Q: What does GGA-PBEsol give for ⅓ CH3 + ⅓ H + ⅓ I on Si(111) at −1.7% strain?
A: The ΔE of the grafting reaction is -0.158 eV per site.

Task: estimate the GGA-PBEsol result for ⅔ H + ⅓ OH on diamond (111) at −0.7% strain.
Answer: ΔE of the grafting reaction 0.308 eV per site

Q: What does VASP (PBE) give for mixed H/I-terminated Si(111) (H:I = 2:1)?
A: The ΔE of the grafting reaction is -0.247 eV per site, the E_vac − E_VBM is 5.00 eV and the E_ea is 4.42 eV.

Task: estimate the GGA-PBEsol result for CN-terminated C-face 3C-SiC(111) under −2.3% strain.
Answer: ΔE of the grafting reaction 0.902 eV per site

Q: What does our DFT code (LDA) give for F on the Si face of 3C-SiC(111) at +2.5% strain?
A: The ΔE of the grafting reaction is -1.18 eV per site and the E_ea is 7.03 eV.

Q: What does GGA-PBEsol give for Cl/H-terminated Ge(111) (Cl:H = 2:1, ε = +1%)?
A: The ΔE of the grafting reaction is -0.336 eV per site.

Q: What does GGA-PBEsol give for the C-polar (111) surface of zinc-blende SiC at +1% applied strain with CN at two-thirds of the sites and phosphorus at the rest?
A: The ΔE of the grafting reaction is 0.215 eV per site.

Task: estimate the VASP (PBE) result for Si(111) terminated with 2/3 CF3 and 1/3 As under +3% strain.
Answer: ΔE of the grafting reaction 0.377 eV per site and E_vac − E_VBM 6.25 eV